Formula & Symmetry & System & Method & Specific surface energy [J m⁻²] \\
\hline
SrCdS2 & R-3m & (10-17) surface & r2SCAN+rVV10 & 0.66 \\